Relaxed structures from a DFT study of a free-standing 1.24 nm thick (010) film of TiSi2 (Fddd); with a the shortest axis and c the longest, 18 atomic layers, both faces Si-terminated and cut 0.72 Å above the next Ti layer, with 4.9 H atoms/nm² adsorbed in an ordered layer on the top face

They can include metastable forms, forms that only their symmetry keeps from distorting, and reference structures, such as a clean host or a free molecule. Many lattices were held, and may come from another functional.

A film (1 H, 12 Si and 6 Ti atoms), relaxed in PBEsol:
19
Lattice="4.7813 0 0 2.3906 4.2622 0 0 0 26.7" pbc="T T F"
Si 5.043 4.076 7.733
Ti 3.56 2.142 8.311
Si 0.086 0.079 8.94
Si 5.954 2.239 9.453
Ti 2.387 0.103 10.347
Si 3.601 2.219 11.013
Si 4.791 0.096 11.622
Ti 5.984 2.231 12.289
Si 2.404 0.1 13.052
Si 3.6 2.232 13.679
Ti 4.79 0.097 14.422
Si 5.988 2.226 15.104
Si 2.413 0.096 15.696
Ti 3.602 2.241 16.426
Si 4.786 0.088 17.195
Si 1.26 2.213 17.778
Ti 2.391 0.049 18.406
Si 3.943 1.935 19.04
H 3.755 3.398 19.742

A film (1 H, 12 Si and 6 Ti atoms), relaxed in PBEsol:
19
Lattice="4.7813 0 0 2.3906 4.2622 0 0 0 26.7" pbc="T T F"
Si 4.93 4.042 7.684
Ti 3.435 2.117 8.26
Si 4.745 0.053 8.892
Si 5.829 2.213 9.41
Ti 2.256 0.076 10.294
Si 3.472 2.189 10.965
Si 4.662 0.06 11.568
Ti 5.855 2.195 12.252
Si 2.263 0.06 12.991
Si 3.454 2.185 13.639
Ti 4.657 0.057 14.366
Si 5.85 2.184 15.037
Si 2.278 0.036 15.659
Ti 3.44 2.18 16.397
Si 4.623 0.055 17.257
Si 5.931 2.168 17.59
Ti 4.616 4.206 18.375
Si 3.908 1.801 18.993
H 2.701 1.049 19.843

A film (1 H, 12 Si and 6 Ti atoms), relaxed in PBEsol:
19
Lattice="4.7813 0 0 2.3906 4.2622 0 0 0 26.7" pbc="T T F"
Si 5.011 3.933 7.748
Ti 3.516 2.007 8.327
Si 2.437 4.208 8.955
Si 5.909 2.107 9.472
Ti 4.732 4.234 10.36
Si 3.554 2.087 11.03
Si 7.134 4.226 11.638
Ti 5.936 2.1 12.306
Si 4.745 4.231 13.068
Si 3.548 2.101 13.695
Ti 7.131 4.228 14.44
Si 5.936 2.096 15.125
Si 4.751 4.228 15.712
Ti 3.551 2.11 16.437
Si 7.126 4.216 17.216
Si 1.208 2.075 17.811
Ti 4.731 4.174 18.42
Si 3.856 1.821 19.05
H 3.656 3.289 19.739

A film (1 H, 12 Si and 6 Ti atoms), relaxed in PBEsol:
19
Lattice="4.7813 0 0 2.3906 4.2622 0 0 0 26.7" pbc="T T F"
Si 4.969 4.088 7.65
Ti 3.471 2.164 8.23
Si 4.783 0.104 8.858
Si 5.864 2.265 9.375
Ti 2.298 0.131 10.261
Si 3.51 2.247 10.932
Si 4.7 0.125 11.54
Ti 5.891 2.263 12.207
Si 2.311 0.133 12.969
Si 3.504 2.267 13.595
Ti 4.696 0.133 14.342
Si 5.888 2.266 15.028
Si 2.314 0.137 15.613
Ti 3.503 2.283 16.331
Si 4.683 0.127 17.119
Si 5.934 2.244 17.723
Ti 2.288 0.081 18.319
Si 3.761 2.016 18.941
H 3.541 3.496 19.602

A film (1 H, 12 Si and 6 Ti atoms), relaxed in r2SCAN:
19
Lattice="4.7813 0 0 2.3906 4.2622 0 0 0 26.7" pbc="T T F"
Si 4.989 4.061 7.607
Ti 3.435 2.17 8.198
Si 4.746 0.115 8.851
Si 5.823 2.277 9.339
Ti 2.263 0.144 10.235
Si 3.479 2.258 10.932
Si 4.666 0.137 11.51
Ti 5.857 2.276 12.195
Si 2.275 0.145 12.969
Si 3.473 2.278 13.588
Ti 4.662 0.143 14.338
Si 5.856 2.275 15.03
Si 2.287 0.149 15.6
Ti 3.468 2.299 16.379
Si 4.656 0.147 17.115
Si 5.914 2.294 17.647
Ti 2.26 0.135 18.358
Si 3.994 1.912 19.013
H 3.805 3.355 19.731

A film (1 H, 12 Si and 6 Ti atoms), relaxed in PBEsol:
19
Lattice="4.7813 0 0 2.3906 4.2622 0 0 0 26.7" pbc="T T F"
Si 5.103 3.913 7.671
Ti 3.611 1.986 8.251
Si 2.526 4.182 8.883
Si 1.221 2.078 9.399
Ti 4.827 4.203 10.284
Si 3.652 2.054 10.957
Si 2.45 4.191 11.557
Ti 1.248 2.065 12.244
Si 4.848 4.203 12.979
Si 3.646 2.081 13.631
Ti 2.456 4.213 14.354
Si 1.255 2.088 15.028
Si 4.829 4.236 15.647
Ti 3.667 2.091 16.384
Si 2.486 4.215 17.25
Si 5.958 2.1 17.57
Ti 2.491 0.056 18.369
Si 3.19 2.478 18.985
H 4.499 3.132 19.781

A film (1 H, 12 Si and 6 Ti atoms), relaxed in r2SCAN:
19
Lattice="4.7813 0 0 2.3906 4.2622 0 0 0 26.7" pbc="T T F"
Si 5.186 3.86 7.614
Ti 3.607 1.984 8.212
Si 2.523 4.186 8.878
Si 1.212 2.084 9.358
Ti 4.825 4.213 10.242
Si 3.658 2.059 10.953
Si 2.45 4.193 11.52
Ti 1.25 2.066 12.233
Si 4.851 4.204 12.974
Si 3.647 2.079 13.618
Ti 2.458 4.213 14.353
Si 1.259 2.087 15.048
Si 4.831 4.233 15.645
Ti 3.674 2.086 16.414
Si 2.498 4.21 17.319
Si 1.197 2.086 17.559
Ti 2.504 0.048 18.408
Si 3.139 2.504 19.039
H 4.412 3.169 19.84
